Simulation summary

PBEsol+D3 predicts that ordered CdS0.5Se0.5 in P3m1 has a formation energy of -0.6 eV per atom. PBE+U predicts that EuPt2B2 in C2/c has a formation energy of -0.6 eV per atom. LDA gives CdGa2SnO6 in P-6m2 a formation energy of -1.5 eV per atom. LDA gives PbSnS2 in P-1 a formation energy of -0.6 eV per atom. PBE+U predicts that GdCoGeSi2 in Cmmm has a formation energy of -0.6 eV per atom. r²SCAN+rVV10 predicts that RuPtNiSi6 in P3m1 has a formation energy of -0.4 eV per atom. r2SCAN gives Zr3Al in Pm-3n a formation energy of -0.3 eV per atom. PBEsol gives ZrHfO4 in P-4m2 (remark: doubtful: it includes the strain energy of another functional's geometry) a formation energy of -3.6 eV per atom. MS2 predicts that ZrNb2PdSi4 in Pm (remark: doubtful: it includes the strain energy of another functional's geometry) has a formation energy of -0.4 eV per atom. PET-MAD-S 1.6 (machine-learned potential) gives LuYOsAg in F-43m a formation energy of -0.3 eV per atom. PBEsol predicts that Hg3Zn3OTe5 in P3m1 has a formation energy of -0.2 eV per atom. PBEsol predicts that CuIn2Te4 in I-4 has a formation energy of -0.2 eV per atom. rev-vdW-DF2 gives Pb2TiTaO6 in P4/mmm a formation energy of -2.4 eV per atom. MACE-MPA-0 (machine-learned potential) gives a 2D sheet of ordered Sn0.5Ge0.5Se (remark: doubtful: it includes the strain energy of another functional's geometry) a formation energy of -0.3 eV per atom. PBEsol predicts that BaSrRu2O6 in Pmma (Pmma order with 67% unlike pairs) has a formation energy of -1.8 eV per atom. revTPSS gives AuCdGa4 in Pmn2_1 (remark: doubtful: it includes the strain energy of another functional's geometry) a formation energy of 0.0 eV per atom. SevenNet-0 (machine-learned potential) predicts that SrCaZrRuO6 in Pmmm has a formation energy of -2.4 eV per atom. PBE predicts that Mg2C2O3S3 in C2 has a formation energy of -1.1 eV per atom. LDA gives GaInO3 in R3c a formation energy of -1.9 eV per atom. LDA predicts that ordered Cd0.5Zn2.5Sb2 in P-42m (remark: doubtful: it includes the strain energy of another functional's geometry) has a formation energy of 0.2 eV per atom. PBEsol gives YScN2 in P4/mmm a formation energy of -1.9 eV per atom. PET-OMat-S (machine-learned potential) predicts that ScInAlGaN4 in P2/m has a formation energy of -0.7 eV per atom. SevenNet-l3i5 (machine-learned potential) predicts that Cu2InGaS4 in I-4 has a formation energy of -0.5 eV per atom. PBEsol predicts that ordered SnSe0.2Te0.8 in I4/mmm has a formation energy of -0.3 eV per atom.